First-principles data

DFT-PBEsol run on TiNi3Si8 [No. 166] finished: DOS near EF (about ±0.4 eV) = 0.395 states/eV per atom, Hill shear modulus = 56.09 GPa, Hill Young's modulus EH = 149.0 GPa, C11 = 223.8 GPa, C12 = 128.7 GPa, C13 = 88.26 GPa
DFT (r2SCAN) run on ordered In0.5Ga0.5As [No. 146], neutral Va_As (site 1 of 4), 32-atom cell finished: average outward movement of the atoms coordinating the defect site = -0.050 Å, max. displacement of host atoms = 0.770 Å
rMS-RPBEl run on BiGaSe3 [No. 2], neutral F_i, 30-atom cell, from the pure elements (remark: doubtful: it includes the strain energy of another functional's geometry) finished: formation enthalpy = -1.74 eV
DFT-PBEsol run on RbKNaSb [F-43m] finished: compression modulus = 16 GPa
DFT-PBEsol run on Ag5Pb2O6 [No. 162], As_Pb, 25% As finished: DOS near EF (about ±0.4 eV) = 0.091 states/eV per atom
N12 run on MnPtNi2 [No. 123], neutral O_i, 32-atom cell finished: DOS near EF (about ±0.4 eV) = 1.044 states/eV per atom, degree of spin polarisation around EF = 7.17 %, total magnetization of the cell = 37.96 Bohr magnetons, maximum atom-resolved spin moment = 3.328 Bohr magnetons
hybrid DFT (HSE06) run on YSc2InN4 [No. 65], neutral In_Sc, 32-atom cell, from the pure elements (remark: doubtful: it includes the strain energy of another functional's geometry) finished: formation enthalpy = 4.50 eV
DFT-PBEsol run on Sn2OF5 [No. 12], Cl_O, 1 in 4 finished: calculated maximum gap around the Fermi energy = 1.444 eV, calculated HOMO-LUMO gap = 0.000 eV
DFT (r2SCAN) run on HfAu4Ga [No. 65] finished: atomic volume = 17.7 A^3/atom
MACE-MPA-0 (machine-learned potential) run on SrRh2As2 [No. 14], La_Sr, 1 in 8 finished: substitutional energy = -0.50 eV
hybrid DFT (HSE06) run on LaAuN [No. 129] finished: calculated E_gap = 0.00 eV
r²SCAN+D3(BJ)-ATM run on Sc5Ru4In [P4/mmm], (110) surface, 9.1 Å film finished: work function φ = 4.03 eV
DFT-PBEsol run on Ca2LaAu2, slab model of the (101) surface, about 8 Å thick (on the ordered crystal's own axes) finished: DOS near EF (about ±0.2 eV) = 0.928 states/eV per atom
r²SCAN+SOC run on Y2Cu3AlGa [No. 8] finished: atomic volume = 18.0 A^3/atom
optPBE-vdW run on Ag2Cu3F8(1 1 0) slab [No. 12], 15.3 Å film (remark: doubtful: the cells may differ in a second way, such as a distortion that only some of them made, so their differences needn't come from the stated change) finished: ionization potential = 6.55 eV
PET-OMAD-S (machine-learned potential) run on TaTiMoPt [No. 139] finished: compression modulus = 208 GPa
DFT-PBEsol run on Zr4Fe2As3 [No. 38] finished: atomic volume = 16.4 A^3/atom
DFT (r2SCAN) run on YTi2Ga2 [No. 139] finished: lattice parameter a = 4.041 Å, unit-cell edge length c = 12.03 Å, mass density = 5.479 g/cm^3, average nearest-neighbour interatomic distance = 2.684 Å, shortest interatomic distance = 2.465 Å
PBEsol+D3 run on Ca2Au2Zn(1 0 0) slab [No. 127], 3.7 Å film finished: calculated E_gap = 0.00 eV
r²SCAN+rVV10 run on PtSnMoS6 [No. 149] (remark: doubtful: the gap is so narrow that the bands may be inverted) finished: CBM effective mass = 0.74 m₀
hybrid DFT (HSE06) run on Y2Co2Zn [No. 127], Ga_Zn, 1 in 6 (remark: doubtful: it relaxed to a cell whose proportions differ from the given one's by over 8%) finished: substitutional energy = -11.23 eV
DFT (r2SCAN) run on Y4ScSe7 [No. 8], neutral Sc_Y (site 3 of 4), 36-atom cell finished: average outward movement of the atoms coordinating the defect site = -0.044 Å, max. displacement of host atoms = 0.128 Å
HLE16 run on CuAsO4 [No. 82] finished: calculated maximum gap around the Fermi energy = 3.687 eV, calculated HOMO-LUMO gap = 0.495 eV
MACE-MPA-0 (machine-learned potential) run on Ag2Cu5 [I4/mmm], (100) surface, 6.9 Å film finished: surface energy = 1.18 J/m²
DFT (r2SCAN) run on wurtzite zinc(II) selenide, Ca_Zn, 1 in 24 finished: substitutional energy = -1.80 eV
HSEsol run on ThCuPO [No. 129] finished: calculated E_gap = 0.00 eV
r²SCAN+D3(BJ) run on Sc2InN3 [No. 15], neutral Va_Sc (site 2 of 2), 36-atom cell, from the pure elements (remark: doubtful: a missing or small moment may come from starting with too little spin, or none) finished: formation enthalpy = 10.21 eV
hybrid DFT (HSE06) run on Tl2ZnSiTe4(1 0 0) slab [No. 121], 16.7 Å film finished: ionization potential = 5.81 eV
DFT (LDA) run on LaCu4Ga [No. 216], Ni_Cu, 1 in 16 (remark: doubtful: it includes the strain energy of another functional's geometry) finished: substitutional energy = -0.07 eV
PET-OMat-S (machine-learned potential) run on Cs2Ni3S4(1 1 0) slab [No. 69], 10.1 Å film finished: surface energy = 0.64 J/m²
DFT (r2SCAN) run on ordered In0.5Ga0.5N(0 1 0) slab [No. 26], 11.6 Å film finished: surface energy = 1.59 J/m²
DFT-PBEsol run on MnFe2Co3Ni6 [No. 10], neutral Va_Fe, 24-atom cell finished: DOS near EF (about ±0.4 eV) = 1.231 states/eV per atom, degree of spin polarisation around EF = -18.79 %, total magnetization of the cell = 28.76 Bohr magnetons, maximum atom-resolved spin moment = 2.732 Bohr magnetons